Relaxed structures from a DFT study of Be on C's site next to Si on C's site in C (Fd-3m)

They can include metastable forms and reference structures, such as a clean host or a free molecule. Learned potentials proposed many of the starting structures, and made any amorphous part.

A periodic cell (BeC254Si), relaxed in HSE06:
256
Lattice="-7.0907 7.0907 7.0907 7.0907 -7.0907 7.0907 7.0907 7.0907 -7.0907" pbc="T T T"
C 6.204 6.203 -6.204
C 5.319 7.091 -5.318
C 4.433 6.205 -4.433
C 7.089 3.544 -3.544
C 5.319 5.317 -3.548
C 3.549 7.095 -3.546
C 2.661 2.661 -2.66
C 4.432 4.428 -2.664
C 7.969 4.433 -2.654
C 2.666 6.21 -2.662
C 6.204 6.204 -2.662
C 4.433 7.978 -2.661
C 2.659 9.75 -2.657
C 9.707 2.671 -2.612
C 3.544 1.771 -1.773
C 7.083 1.772 -1.769
C 5.316 3.541 -1.777
C 1.779 3.553 -1.774
C 3.547 5.313 -1.782
C 7.087 5.317 -1.775
C 5.318 7.087 -1.779
C 3.546 8.862 -1.774
C 1.775 10.635 -1.768
C 10.587 1.771 -1.739
C 8.834 3.548 -1.747
C 2.658 0.885 -0.885
C 6.2 0.886 -0.885
C 9.724 0.886 -0.863
C 0.894 2.672 -0.878
C 4.43 2.657 -0.887
C 7.959 2.66 -0.871
C 2.661 4.431 -0.888
C 6.2 4.424 -0.892
C 0.887 6.209 -0.885
C 4.43 6.189 -0.903
C 2.657 7.972 -0.893
C 0.887 9.748 -0.885
C -0.001 0 -0.001
C 7.087 0.003 0.001
C 10.628 0.001 0.007
C 1.775 1.773 0.003
C 5.314 1.771 0.001
C 8.847 1.773 0.015
C 3.544 3.543 -0.001
C 7.081 3.542 0.006
C -0.002 3.553 0.007
C 1.77 5.314 -0.002
C 5.317 5.303 -0.015
C 3.542 7.065 -0.028
C 1.771 8.859 0
C 0.004 10.635 0.003
C 4.419 7.93 0.845
C 6.208 -0.879 0.885
C 9.75 -0.885 0.89
C 0.887 0.885 0.886
C 4.43 0.885 0.888
C 7.97 0.89 0.894
C 11.52 0.887 0.889
C -0.888 2.661 0.889
C 2.659 2.658 0.887
C 6.198 2.658 0.89
C 9.745 2.66 0.892
C 0.884 4.431 0.89
C 4.43 4.427 0.883
C 7.975 4.429 0.887
C -0.89 6.21 0.894
C 2.652 6.194 0.88
C 6.204 6.181 0.861
C 0.879 7.972 0.885
C 2.669 9.727 0.897
C -0.886 9.75 0.888
C 0.895 11.516 0.893
C 5.319 7.057 1.724
C 3.506 8.747 1.735
C 10.638 -1.772 1.773
C 7.115 -1.744 1.77
C 1.775 -0.005 1.774
C 5.318 0.001 1.774
C 8.868 0.009 1.776
C -0.001 1.771 1.773
C 3.545 1.771 1.773
C 7.086 1.774 1.778
C 10.635 1.776 1.775
C -1.776 3.545 1.775
C 1.771 3.543 1.773
C 5.314 3.543 1.773
C 8.862 3.545 1.776
C -0.01 5.313 1.776
C 3.54 5.312 1.768
C 7.089 5.311 1.765
C -1.774 7.095 1.778
C 1.744 7.065 1.77
C -0.002 8.862 1.774
C -1.772 10.636 1.773
C 1.787 10.623 1.786
C 0.004 12.406 1.774
C 6.25 -2.617 2.647
C 2.616 7.93 2.647
C 2.669 -2.669 2.682
C 9.754 -2.655 2.658
C 0.887 -0.888 2.661
C 4.435 -0.886 2.663
C 7.991 -0.869 2.658
C -0.887 0.886 2.658
C 2.659 0.885 2.659
C 6.203 0.889 2.661
C 9.753 0.892 2.66
C -2.66 2.659 2.66
C 0.885 2.657 2.658
C 4.431 2.658 2.659
C 7.975 2.66 2.661
C -0.892 4.428 2.66
C 2.655 4.427 2.658
C 6.203 4.429 2.657
C -2.661 6.205 2.661
C 0.869 6.189 2.658
C 4.425 6.199 2.654
C -0.889 7.978 2.661
C -2.659 9.75 2.659
C 0.885 9.746 2.663
C -0.886 11.521 2.659
C 7.123 -3.497 3.547
C 1.771 -1.772 3.55
C 5.321 -1.762 3.55
C 8.877 -1.757 3.545
C 0 -0.001 3.543
C 3.546 0.001 3.546
C 7.093 0.007 3.546
C -1.773 1.772 3.545
C 1.773 1.771 3.543
C 5.318 1.774 3.546
C 8.864 1.775 3.547
C -3.546 3.545 3.547
C -0.005 3.541 3.544
C 3.545 3.543 3.543
C 7.09 3.546 3.547
C -1.776 5.317 3.547
C 1.756 5.303 3.545
C 5.311 5.314 3.539
C -3.546 7.091 3.547
C -0.008 7.087 3.546
C 3.496 7.057 3.547
C -1.774 8.863 3.546
C 1.761 8.859 3.55
C -3.544 10.636 3.543
C 3.506 -3.507 3.662
C 8 -2.634 4.432
C 2.657 -0.88 4.437
C 6.207 -0.878 4.435
C 0.886 0.886 4.428
C 4.433 0.889 4.431
C 7.977 0.89 4.432
C -0.888 2.657 4.43
C 2.662 2.658 4.426
C 6.204 2.66 4.432
C -2.66 4.431 4.433
C 0.88 4.424 4.429
C 4.429 4.429 4.431
C 7.977 4.432 4.433
C -4.433 6.203 4.433
C -0.891 6.204 4.432
C 2.633 6.181 4.432
C 6.195 6.197 4.424
C -2.661 7.976 4.432
C 0.877 7.974 4.435
C -0.889 9.748 4.431
C 6.224 -4.291 4.452
C 4.418 -2.617 4.478
C 4.29 7.957 4.452
C 7.1 -5.291 5.328
C 7.095 -1.761 5.323
C 3.542 -1.744 5.343
C 1.773 0.003 5.316
C 5.318 0.007 5.322
C 8.863 0.003 5.315
C 0.003 1.772 5.311
C 3.549 1.774 5.314
C 7.091 1.775 5.319
C -1.773 3.544 5.317
C 1.777 3.542 5.309
C 5.319 3.546 5.318
C -3.545 5.315 5.323
C -0.003 5.317 5.315
C 3.537 5.311 5.317
C 7.09 5.319 5.318
C -5.32 7.091 5.318
C -1.776 7.09 5.319
C 1.76 7.086 5.323
C 5.29 7.081 5.328
C 5.319 -3.497 5.351
C 6.195 -6.196 6.212
C 4.425 -4.426 6.21
C 2.652 -2.652 6.215
C 6.204 -2.634 6.228
C 0.887 -0.887 6.2
C 4.43 -0.869 6.219
C -0.884 0.883 6.196
C 2.666 0.89 6.199
C 6.204 0.89 6.205
C -2.656 2.655 6.204
C 0.901 2.66 6.188
C 4.433 2.66 6.204
C -4.426 4.425 6.214
C -0.882 4.433 6.198
C 2.659 4.429 6.203
C 6.204 4.432 6.206
C -6.205 6.204 6.205
C -2.658 6.203 6.206
C 0.881 6.203 6.206
C 4.418 6.196 6.213
C 5.311 -5.312 7.094
C 3.54 -3.541 7.097
C 1.77 -1.77 7.095
C 5.317 -1.757 7.106
C 0.004 -0.005 7.079
C 3.547 0.009 7.096
C 7.087 0.003 7.092
C -1.769 1.769 7.08
C 1.787 1.773 7.075
C 5.319 1.775 7.092
C -3.533 3.533 7.106
C 0.024 3.548 7.062
C 3.547 3.545 7.09
C -5.314 5.313 7.096
C -1.769 5.319 7.09
C 1.776 5.32 7.089
C 5.317 5.315 7.094
C -3.545 7.086 7.094
C -0.84 2.671 7.935
C 4.43 -2.655 7.982
C 2.661 -0.885 7.978
C 0.909 0.886 7.952
C 4.432 0.892 7.981
C 2.663 2.66 7.974
C -2.637 4.421 7.988
C 0.896 4.438 7.971
C 4.432 4.431 7.978
C -4.426 6.195 7.983
C 0.033 1.771 8.815
C -1.657 3.584 8.825
C 3.544 -1.772 8.866
C 1.779 0.001 8.856
C 3.547 1.776 8.864
C 1.778 3.55 8.859
C -3.533 5.303 8.876
C -0.867 0.866 9.609
C 0.894 -0.895 9.737
C 2.661 0.887 9.748
C 0.891 2.665 9.744
C 2.659 -2.66 9.751
Si -2.434 2.433 9.976
C 1.774 -1.775 10.636
C 0.009 -0.01 10.609
C 1.776 1.779 10.63
Be -1.31 1.309 11.1
C 0.893 0.895 11.514

A periodic cell (BeC254Si, charge -1, net moment 1 μB), relaxed in HSE06:
256
Lattice="-7.0907 7.0907 7.0907 7.0907 -7.0907 7.0907 7.0907 7.0907 -7.0907" pbc="T T T"
C 6.203 6.203 -6.203
C 7.089 5.319 -5.317
C 5.318 7.091 -5.318
C 6.203 4.431 -4.431
C 4.433 6.205 -4.432
C 7.087 3.545 -3.544
C 5.318 5.317 -3.547
C 3.549 7.094 -3.546
C 2.66 2.66 -2.659
C 4.431 4.428 -2.663
C 7.967 4.435 -2.654
C 2.666 6.209 -2.662
C 6.202 6.205 -2.661
C 4.433 7.978 -2.661
C 2.659 9.75 -2.659
C 9.712 2.669 -2.618
C 3.545 1.772 -1.773
C 7.085 1.772 -1.77
C 1.78 3.549 -1.77
C 5.317 3.541 -1.776
C 3.548 5.312 -1.78
C 7.086 5.318 -1.773
C 5.318 7.088 -1.778
C 3.545 8.862 -1.775
C 10.603 1.761 -1.743
C 8.837 3.546 -1.748
C 2.659 0.887 -0.884
C 6.201 0.888 -0.886
C 9.727 0.888 -0.863
C 0.905 2.661 -0.867
C 4.431 2.657 -0.887
C 7.961 2.659 -0.871
C 2.662 4.43 -0.887
C 6.2 4.424 -0.891
C 0.886 6.207 -0.885
C 4.431 6.189 -0.902
C 2.656 7.973 -0.895
C 3.546 0.001 0
C 7.089 0.004 0.001
C 10.631 -0.003 0.009
C 1.782 1.775 0.01
C 5.316 1.772 0.001
C 8.849 1.772 0.015
C 0.002 3.549 0.009
C 3.546 3.543 0.001
C 7.082 3.542 0.006
C 1.771 5.314 -0.001
C 5.318 5.303 -0.013
C 3.545 7.066 -0.026
C 1.755 8.862 -0.016
C 4.421 7.936 0.849
C 2.66 -0.888 0.888
C 6.208 -0.877 0.884
C 9.751 -0.886 0.89
C 0.887 0.887 0.888
C 4.431 0.887 0.887
C 7.971 0.89 0.894
C 11.521 0.886 0.888
C -0.887 2.66 0.888
C 2.664 2.657 0.892
C 6.199 2.659 0.891
C 9.747 2.659 0.891
C 0.885 4.43 0.89
C 4.431 4.427 0.885
C 7.976 4.428 0.888
C -0.89 6.209 0.894
C 2.654 6.194 0.882
C 6.202 6.181 0.865
C 0.877 7.973 0.884
C -0.887 9.75 0.887
C 2.639 9.732 0.868
C 0.887 11.521 0.888
C 5.329 7.061 1.74
C 3.46 8.755 1.688
C 3.549 -1.772 1.777
C 10.638 -1.774 1.775
C 7.115 -1.746 1.773
C 1.771 0.001 1.774
C 5.318 0.003 1.773
C 8.868 0.008 1.776
C -0.001 1.772 1.773
C 3.547 1.773 1.776
C 7.086 1.773 1.778
C 10.637 1.774 1.775
C -1.775 3.544 1.775
C 1.773 3.543 1.775
C 5.316 3.544 1.774
C 8.864 3.544 1.775
C -0.009 5.312 1.776
C 3.544 5.313 1.772
C 7.093 5.31 1.769
C -1.774 7.094 1.778
C 1.746 7.066 1.773
C -0.003 8.862 1.773
C -1.773 10.633 1.776
C 1.772 10.632 1.777
C 6.245 -2.621 2.649
C 2.621 7.936 2.649
C 9.754 -2.657 2.659
C 2.639 -2.64 2.677
C 0.878 -0.878 2.661
C 4.433 -0.883 2.661
C 7.991 -0.871 2.659
C -0.889 0.888 2.659
C 2.659 0.887 2.659
C 6.203 0.889 2.661
C 9.753 0.891 2.66
C -2.659 2.658 2.66
C 0.885 2.657 2.659
C 4.432 2.658 2.66
C 7.976 2.659 2.661
C -0.892 4.428 2.66
C 2.656 4.427 2.659
C 6.204 4.43 2.659
C -2.66 6.205 2.661
C 0.87 6.189 2.659
C 4.429 6.201 2.658
C -0.889 7.978 2.661
C -2.659 9.749 2.66
C 0.882 9.748 2.661
C 1.755 -1.756 3.547
C 5.32 -1.763 3.548
C 8.878 -1.759 3.547
C -0.005 0.004 3.544
C 3.545 0.003 3.547
C 7.093 0.005 3.546
C -1.773 1.773 3.545
C 1.773 1.772 3.544
C 5.317 1.774 3.546
C 8.864 1.774 3.546
C -3.543 3.543 3.546
C -0.004 3.541 3.545
C 3.546 3.544 3.544
C 7.09 3.545 3.546
C -1.775 5.317 3.546
C 1.758 5.303 3.547
C 5.315 5.316 3.544
C -3.546 7.091 3.546
C -0.006 7.088 3.546
C -1.774 8.863 3.546
C 1.762 8.861 3.548
C -3.544 10.635 3.544
C 7.12 -3.513 3.557
C 3.512 7.061 3.557
C 3.46 -3.46 3.654
C 8 -2.637 4.43
C 2.656 -0.877 4.437
C 6.206 -0.88 4.435
C 0.885 0.888 4.43
C 4.433 0.889 4.431
C 7.976 0.889 4.431
C -0.888 2.657 4.43
C 2.663 2.659 4.427
C 6.202 2.659 4.43
C -2.66 4.431 4.432
C 0.881 4.424 4.429
C 4.431 4.43 4.432
C 7.978 4.431 4.432
C -4.431 6.203 4.432
C -0.889 6.205 4.431
C 2.636 6.181 4.43
C 6.2 6.202 4.428
C -2.66 7.979 4.43
C 0.879 7.975 4.435
C -0.889 9.748 4.431
C 6.274 -4.321 4.503
C 4.421 -2.621 4.473
C 4.32 7.906 4.503
C 7.109 -5.292 5.337
C 5.329 -3.513 5.348
C 7.094 -1.764 5.322
C 3.545 -1.746 5.343
C 1.772 0.004 5.317
C 5.318 0.005 5.321
C 8.863 0.001 5.314
C 0.002 1.772 5.313
C 3.549 1.773 5.315
C 7.086 1.774 5.314
C -1.772 3.545 5.316
C 1.778 3.542 5.31
C 5.318 3.545 5.318
C 8.862 3.545 5.318
C -3.545 5.319 5.318
C -0.002 5.318 5.314
C 3.541 5.31 5.321
C 7.088 5.319 5.317
C -1.775 7.095 5.314
C 1.764 7.087 5.322
C 5.291 7.072 5.337
C 6.2 -6.2 6.207
C 4.429 -4.43 6.208
C 2.654 -2.654 6.215
C 6.202 -2.637 6.228
C 0.886 -0.887 6.202
C 4.431 -0.871 6.22
C -0.884 0.884 6.198
C 2.666 0.89 6.2
C 6.202 0.889 6.204
C -2.658 2.657 6.201
C 0.901 2.659 6.189
C 4.433 2.659 6.204
C 7.968 2.657 6.197
C -4.431 4.43 6.206
C -0.882 4.435 6.196
C 2.66 4.428 6.204
C 6.203 4.431 6.206
C -2.658 6.212 6.197
C 0.883 6.204 6.205
C 4.429 6.185 6.224
C 7.088 -7.089 7.09
C 5.315 -5.316 7.093
C 3.544 -3.544 7.096
C 1.771 -1.771 7.095
C 5.318 -1.759 7.106
C 0.003 -0.004 7.083
C 3.548 0.008 7.097
C 7.086 0.001 7.091
C -1.771 1.77 7.081
C 1.787 1.772 7.077
C 5.318 1.774 7.092
C -3.542 3.541 7.091
C 0.024 3.546 7.065
C 3.547 3.544 7.092
C 7.089 3.545 7.09
C -5.318 5.317 7.092
C -1.772 5.335 7.074
C 1.776 5.319 7.09
C 5.315 5.308 7.101
C -0.846 2.669 7.94
C 4.431 -2.657 7.982
C 2.662 -0.886 7.979
C 0.909 0.888 7.955
C 4.431 0.891 7.982
C 2.663 2.659 7.975
C 0.896 4.436 7.973
C 4.433 4.426 7.983
C -2.642 4.451 7.958
C 0.029 1.761 8.831
C -1.665 3.631 8.778
C 3.546 -1.774 8.866
C 1.78 -0.003 8.86
C 3.546 1.774 8.865
C 1.777 3.547 8.863
C -0.816 0.816 9.639
C 0.905 -0.906 9.748
C 2.66 0.886 9.75
C 0.889 2.661 9.748
C 2.664 -2.664 9.752
Si -2.574 2.574 9.835
C 1.782 -1.783 10.634
C 0.018 -0.019 10.61
C 1.774 1.775 10.634
Be -1.505 1.504 10.905
C 0.889 0.89 11.519
C 1.771 0.002 12.407
C 0.885 -0.885 13.294

A periodic cell (BeC254Si, charge -2), relaxed in HSE06:
256
Lattice="-7.0907 7.0907 7.0907 7.0907 -7.0907 7.0907 7.0907 7.0907 -7.0907" pbc="T T T"
C 6.203 6.202 -6.201
C 7.086 5.321 -5.317
C 5.317 7.091 -5.317
C 6.202 4.431 -4.431
C 4.432 6.204 -4.431
C 7.087 3.546 -3.544
C 5.317 5.317 -3.546
C 3.549 7.093 -3.545
C 2.66 2.658 -2.658
C 4.431 4.428 -2.662
C 7.967 4.436 -2.655
C 2.665 6.208 -2.662
C 6.201 6.206 -2.66
C 4.432 7.978 -2.661
C 2.659 9.748 -2.661
C 9.72 2.671 -2.628
C 3.546 1.773 -1.773
C 7.087 1.773 -1.771
C 10.62 1.755 -1.752
C 1.781 3.547 -1.767
C 5.317 3.541 -1.775
C 8.841 3.543 -1.751
C 3.548 5.313 -1.779
C 7.086 5.318 -1.772
C 5.317 7.089 -1.776
C 3.544 8.862 -1.776
C 2.662 0.887 -0.884
C 6.203 0.889 -0.888
C 9.733 0.889 -0.867
C 0.914 2.654 -0.858
C 4.432 2.658 -0.886
C 7.964 2.66 -0.873
C 2.663 4.43 -0.886
C 6.201 4.425 -0.89
C 0.886 6.205 -0.887
C 4.431 6.191 -0.899
C 2.654 7.973 -0.896
C -0.002 0.001 0.002
C 3.546 0.004 -0.003
C 7.09 0.004 0
C 10.634 -0.005 0.008
C 1.788 1.776 0.016
C 5.317 1.773 0.001
C 8.852 1.77 0.013
C 0.005 3.547 0.008
C 3.548 3.544 0.003
C 7.084 3.542 0.005
C 1.772 5.314 0
C 5.32 5.305 -0.011
C 3.547 7.069 -0.022
C 1.744 8.866 -0.028
C 2.621 9.735 0.849
C 2.658 -0.882 0.886
C 6.208 -0.877 0.882
C 9.751 -0.886 0.89
C 0.889 0.887 0.89
C 4.432 0.888 0.887
C 7.973 0.889 0.893
C 11.522 0.885 0.888
C -0.886 2.658 0.888
C 2.668 2.657 0.896
C 6.2 2.659 0.89
C 9.749 2.658 0.889
C 0.886 4.43 0.89
C 4.432 4.429 0.886
C 7.976 4.427 0.888
C -0.89 6.208 0.893
C 2.656 6.196 0.884
C 6.201 6.185 0.87
C 4.419 7.946 0.857
C 0.876 7.973 0.882
C -0.888 9.748 0.887
C 0.882 11.523 0.886
C 3.432 8.773 1.66
C 3.543 -1.763 1.771
C 7.112 -1.751 1.775
C 10.637 -1.776 1.776
C 1.769 0.004 1.774
C 5.318 0.003 1.772
C 8.868 0.006 1.776
C -0.001 1.773 1.773
C 3.55 1.774 1.777
C 7.087 1.773 1.777
C 10.638 1.773 1.774
C -1.773 3.543 1.774
C 1.775 3.544 1.776
C 5.317 3.544 1.775
C 8.866 3.542 1.774
C -0.007 5.313 1.776
C 3.547 5.316 1.774
C 7.096 5.31 1.771
C -1.773 7.093 1.777
C 1.75 7.069 1.775
C 5.335 7.07 1.757
C -0.004 8.862 1.772
C -1.774 10.631 1.777
C 1.763 10.638 1.771
C 6.234 -2.629 2.647
C 2.629 7.946 2.647
C 9.752 -2.659 2.66
C 2.621 -2.622 2.674
C 0.871 -0.871 2.662
C 4.431 -0.882 2.659
C 7.99 -0.874 2.658
C -0.89 0.89 2.66
C 2.659 0.888 2.66
C 6.203 0.888 2.66
C 9.753 0.89 2.659
C -2.658 2.657 2.659
C 0.886 2.658 2.659
C 4.433 2.659 2.661
C 7.977 2.658 2.66
C -0.89 4.428 2.659
C 2.658 4.429 2.66
C 6.205 4.43 2.66
C -2.659 6.204 2.66
C 0.873 6.191 2.658
C 4.433 6.205 2.661
C -0.888 7.978 2.66
C -2.659 9.748 2.661
C 0.882 9.75 2.659
C 5.317 -1.767 3.545
C 8.875 -1.762 3.547
C 1.744 -1.745 3.543
C -0.009 0.008 3.544
C 3.544 0.003 3.546
C 7.092 0.003 3.545
C -1.774 1.773 3.545
C 1.773 1.773 3.545
C 5.317 1.773 3.545
C 8.864 1.773 3.545
C -3.541 3.54 3.544
C -0.003 3.541 3.545
C 3.547 3.544 3.545
C 7.09 3.544 3.545
C -1.774 5.317 3.545
C 1.762 5.305 3.547
C 5.319 5.317 3.546
C -3.545 7.091 3.545
C -0.003 7.089 3.545
C -1.774 8.864 3.545
C 1.767 8.863 3.545
C -3.545 10.634 3.545
C 7.111 -3.53 3.563
C 3.432 -3.433 3.636
C 3.53 7.07 3.563
C 7.996 -2.643 4.429
C 2.654 -0.877 4.436
C 6.205 -0.884 4.432
C 0.884 0.889 4.431
C 4.432 0.888 4.431
C 7.975 0.887 4.429
C -0.888 2.658 4.43
C 2.663 2.659 4.428
C 6.2 2.658 4.428
C -2.658 4.431 4.43
C 0.882 4.425 4.429
C 4.432 4.43 4.432
C 7.979 4.428 4.43
C -4.429 6.202 4.43
C -0.888 6.206 4.429
C 2.643 6.185 4.429
C 6.205 6.199 4.433
C -2.659 7.98 4.428
C 0.883 7.976 4.432
C -0.888 9.748 4.431
C 6.297 -4.359 4.524
C 4.419 -2.63 4.462
C 4.358 7.884 4.524
C 7.12 -5.295 5.347
C 5.335 -3.53 5.339
C 3.547 -1.751 5.339
C 7.093 -1.769 5.321
C 1.772 0.004 5.318
C 5.317 0.003 5.32
C 8.863 0 5.314
C 0.001 1.773 5.315
C 3.549 1.773 5.315
C 7.082 1.774 5.31
C -1.772 3.546 5.315
C 1.777 3.542 5.312
C 5.317 3.544 5.318
C 8.86 3.544 5.314
C -3.545 5.321 5.314
C 0 5.318 5.314
C 3.544 5.31 5.323
C 7.089 5.316 5.317
C -5.317 7.092 5.317
C -1.774 7.099 5.31
C 1.768 7.088 5.321
C 5.294 7.061 5.347
C 6.205 -6.205 6.209
C 4.433 -4.434 6.204
C 2.656 -2.657 6.213
C 6.201 -2.643 6.223
C 0.886 -0.886 6.203
C 4.431 -0.874 6.218
C -0.886 0.885 6.202
C 2.665 0.889 6.201
C 6.201 0.887 6.203
C -2.66 2.659 6.2
C 0.899 2.66 6.191
C 4.432 2.658 6.204
C 7.961 2.656 6.189
C -4.433 4.432 6.2
C -0.883 4.436 6.195
C 2.66 4.427 6.204
C 6.203 4.428 6.207
C -2.657 6.219 6.189
C 0.885 6.204 6.204
C 4.436 6.176 6.232
C 5.319 -5.319 7.091
C 3.547 -3.547 7.093
C 1.772 -1.773 7.094
C 5.32 -1.762 7.103
C 0.002 -0.003 7.087
C 3.548 0.006 7.096
C 7.086 0 7.09
C -1.773 1.773 7.085
C 1.785 1.77 7.08
C 5.317 1.773 7.091
C -3.548 3.547 7.081
C 0.021 3.543 7.068
C 3.546 3.542 7.093
C 7.086 3.544 7.088
C -5.319 5.319 7.09
C -1.776 5.346 7.062
C 1.776 5.318 7.091
C 5.314 5.302 7.107
C -0.856 2.671 7.947
C -2.645 4.469 7.939
C 4.432 -2.659 7.98
C 2.663 -0.886 7.979
C 0.905 0.889 7.961
C 4.431 0.89 7.981
C 2.661 2.658 7.977
C 0.894 4.434 7.974
C 4.433 4.422 7.986
C 0.02 1.755 8.848
C -1.683 3.658 8.751
C 3.548 -1.776 8.865
C 1.781 -0.005 8.862
C 3.546 1.773 8.866
C 1.774 3.543 8.865
C -0.794 0.793 9.677
C 2.668 -2.668 9.752
C 0.914 -0.915 9.755
C 2.66 0.885 9.75
Si -2.623 2.622 9.787
C 0.885 2.657 9.752
C 1.788 -1.789 10.633
C 0.029 -0.03 10.612
C 1.773 1.771 10.637
Be -1.593 1.592 10.817
C 0.891 0.885 11.523
C 0.885 -0.886 13.294
